DFT results

Formula & Symmetry & System & Method & Density of states within about 0.4 eV of the Fermi level [states/eV per atom] \\
\hline
SrIrNiZn & R3m & neutral vacancy on the Zn sublattice, 32-atom host supercell & DFT-PBEsol & 0.724 \\
BaLaRu2Ge2 & P4mm & neutral Ge vacancy (site 2 of 2), 24-atom cell & LAK & 0.637 \\